Calculated properties

The reaction O-Mn(EtCp)* + NH3 → O-Mn(NH2)* + EtCpH (co-reactant's ligand exchange; following O-H* + Mn(EtCp)2 → O-Mn(EtCp)* + EtCpH; the grafted Mn is bonded to one O and one OH of the surface) on SiO2(101) surface (α-cristobalite) bearing 4.9 OH/nm² as single silanols (periodic surface cell, 1.63 nm²) was studied in transition-state theory on r2SCAN+rVV10 (remark: this method missed its lab check on barriers; a lower path may exist), where its log10 of the rate coefficient in s⁻¹ for crossing the barrier out of the adsorbed state at 400 °C equals 3.1.

Within transition-state theory on ωB97M-V//r2SCAN+rVV10, the etch step *Ga + *NH2 + HF(g) + NH3(g) → *Ga-F + NH3(g) + NH3(g) (HF turning NH2 into NH3, with NH3 as the proton's relay) on GaN(0001) with every outermost Ga singly capped (NH2:NH3 = 3:1) (1.05 nm^2 surface supercell) (remark: not checked against measurements; the polar slab has an unscreened field) is found to have a log10 kf (s⁻¹) at 25 °C, from an intermediate over the barrier of -8.4, a log10 kf (s⁻¹) at 250 °C, from an intermediate over the barrier of 0.9 and a log10 kf (s⁻¹) at 600 °C, from an intermediate over the barrier of 5.8.

The reaction SiHCl* → SiCl* + H* (decomposition of an adsorbed fragment; the group's H moves to a surface Ge atom that is two bonds from its site) bridging the two atoms of one dimer (Ge and Ge) on Si(001)-2×1 slab with Ge as its top layer and no other adsorbates (slab area 2.36 nm² per cell) was studied in transition-state theory on rev-vdW-DF2//r2SCAN+rVV10 (remark: r2SCAN+rVV10 missed its lab check on barriers), where its log₁₀[k(400 °C)/s⁻¹] for the barrier-crossing step equals 6.3, its log₁₀[k(600 °C)/s⁻¹] for the barrier-crossing step equals 7.9, its log₁₀[k(800 °C)/s⁻¹] for the barrier-crossing step equals 8.9 and its log₁₀[k(1000 °C)/s⁻¹] for the barrier-crossing step equals 9.5.

Within transition-state theory on RPBE//r2SCAN+rVV10, the reaction O-InMe(dmp)* + H2O → O-In(OH)(dmp)* + CH4 (co-reactant's ligand exchange; following O-H* + InMe2(dmp) → O-InMe(dmp)* + CH4; the grafted In is bonded to one O and one OH of the surface; dmp = 3-dimethylaminopropyl) on hydroxylated wurtzite ZnO(0001) (5.6 bridging OH nm⁻²) (periodic surface cell, 1.08 nm²) (remark: r2SCAN+rVV10 missed its lab check on barriers; a higher saddle may lie on the way; other bonds change too; the polar slab has an unscreened field; the reference surface relaxed to a lower form) is found to have a log10 of the rate coefficient in s⁻¹ for crossing the barrier out of the adsorbed state at 400 °C of 7.4.

The reaction CH3* + H* → CH2* + H2(g) (elimination from an adsorbed fragment; the group's H leaves with the other site's H) at two bonded surface atoms (Si-CH3 and C-H) on otherwise H-terminated 4H-SiC(11-20) (slab area 1.07 nm² per cell) was studied in transition-state theory on HSE06-D3(BJ)//r2SCAN+rVV10 (remark: not checked against measurements), where its log₁₀[k(1100 °C)/s⁻¹] for the barrier-crossing step equals -1.8, its log₁₀[k(1350 °C)/s⁻¹] for the barrier-crossing step equals 0.8 and its log₁₀[k(1600 °C)/s⁻¹] for the barrier-crossing step equals 2.7.

The reaction Al-N-H* + AlCl3 → Al-N-AlCl2* + HCl (next cycle's ligand exchange; following N-H* + AlMe3 → N-AlMe2* + CH4 and then N-AlMe2* + NH3 → N-AlMe(NH2)* + CH4 and then N-AlMe(NH2)* + NH3 → N-Al(NH2)2* + CH4; the grafted Al is bonded to one N and two NH2 of the surface) on β-Si3N4(0001) (NH2: 6.0/nm², NH: 6.0/nm²) (slab area 1.50 nm² per cell) was studied in transition-state theory on HSE06-D3(BJ)//r2SCAN+rVV10 (remark: r2SCAN+rVV10 missed its lab check on barriers; the products lie above the transition state), where its common logarithm of the rate coefficient in s⁻¹ for reaction from the adsorbed state at T = 100 °C equals 1.6, its common logarithm of the rate coefficient in s⁻¹ for reaction from the adsorbed state at T = 200 °C equals 3.8, its common logarithm of the rate coefficient in s⁻¹ for reaction from the adsorbed state at T = 300 °C equals 5.3 and its common logarithm of the rate coefficient in s⁻¹ for reaction from the adsorbed state at T = 400 °C equals 6.3.

The reaction GaCl2* → GaCl* + Cl* (decomposition of an adsorbed fragment; the group's Cl moves to a surface In atom that is three or more bonds from its site, and its Ga atom bonds to a surface N atom that is two bonds from its site) at two bonded surface atoms (In-H and N-GaCl2) on otherwise adsorbate-free InN(10-10) surface (periodic surface cell, 1.61 nm²) was studied in transition-state theory on HSE06-D3(BJ)//r2SCAN+rVV10 (remark: r2SCAN+rVV10 missed its lab check on barriers; the surface rearranged as it relaxed), where its decadic logarithm of the kinetic constant in 1/s from the starting configuration of the reaction path at 400 °C equals 11.0, its decadic logarithm of the kinetic constant in 1/s from the starting configuration of the reaction path at 550 °C equals 11.3 and its decadic logarithm of the kinetic constant in 1/s from the starting configuration of the reaction path at 700 °C equals 11.6.

The reaction F* + H* → HF(g) (recombinative desorption) at two neighbouring top atoms (Ge-F and Sn-H) on otherwise H-terminated Ge(111) (periodic surface cell, 1.25 nm²) was studied in transition-state theory on r2SCAN+rVV10 (remark: this method missed its lab check on barriers), where its lg(k/s⁻¹) at 300 °C equals -0.3, its lg(k/s⁻¹) at 400 °C equals 1.7 and its lg(k/s⁻¹) at 500 °C equals 3.1.

Within transition-state theory on ωB97M-V//r2SCAN+rVV10, the ligand transfer F* + AlH(CH3)2 → H* + AlF(CH3)2, which hands H to a top Hf atom (originally bonded to 6 F) on glassy HfF4 (1.39 nm^2 surface supercell) (remark: r2SCAN+rVV10 missed its lab check on barriers; a lower path may exist; one site of one small amorphous model; the barrier may be largely the molecule's release from another site; the products lie above the transition state) is found to have a log10 of the unimolecular rate constant in s⁻¹ at 150 °C, adsorbed state to transition state of -0.2, a log10 of the unimolecular rate constant in s⁻¹ at 250 °C, adsorbed state to transition state of 2.1 and a log10 of the unimolecular rate constant in s⁻¹ at 350 °C, adsorbed state to transition state of 3.8.

Within transition-state theory on rev-vdW-DF2//r2SCAN+rVV10, the reaction S-H* + SiH3(NiPr2) → S-SiH3* + HNiPr2 (first ligand exchange) on Ge(100)-(2×1), SH + H on every dimer, non-alternating (all SH on the same side of the dimer row) (periodic surface cell, 1.28 nm²) (remark: r2SCAN+rVV10 missed its lab check on barriers) is found to have a log10 of the rate coefficient in s⁻¹ for crossing the barrier out of the adsorbed state at 100 °C of 8.6, a log10 of the rate coefficient in s⁻¹ for crossing the barrier out of the adsorbed state at 200 °C of 9.3, a log10 of the rate coefficient in s⁻¹ for crossing the barrier out of the adsorbed state at 300 °C of 9.8 and a log10 of the rate coefficient in s⁻¹ for crossing the barrier out of the adsorbed state at 400 °C of 10.1.

The reaction O-H* + Si2Cl6 → O-Si(SiCl3)Cl2* + HCl (first ligand exchange; SiCl3 = trichlorosilyl) on hydroxylated anatase TiO2(001) (4.7 terminal OH nm⁻²) (periodic surface cell, 1.28 nm²) was studied in transition-state theory on HSE06-D3(BJ)//r2SCAN+rVV10 (remark: r2SCAN+rVV10 missed its lab check on barriers; other bonds change too; the saddle may be that of another motion), where its log10 k_int (k_int in s⁻¹, from an intermediate) at 300 °C equals 8.1 and its log10 k_int (k_int in s⁻¹, from an intermediate) at 400 °C equals 8.9.

Within transition-state theory on r2SCAN+rVV10, the reaction AsH2C(CH3)3(g) + CH3* → AsHC(CH3)3* + CH4(g) (exchange with a surface group; the molecule's H atom bonds to the surface group's C atom, and the rest of the molecule stays on the surface) at a surface Ga atom on otherwise adsorbate-free GaP(110) (next to one H-capped P atom, supercell area 1.25 nm²) (remark: not checked against measurements) is found to have a common logarithm of the rate coefficient in s⁻¹ for reaction from the adsorbed state at T = 400 °C of 0.3, a common logarithm of the rate coefficient in s⁻¹ for reaction from the adsorbed state at T = 550 °C of 2.5 and a common logarithm of the rate coefficient in s⁻¹ for reaction from the adsorbed state at T = 700 °C of 4.0.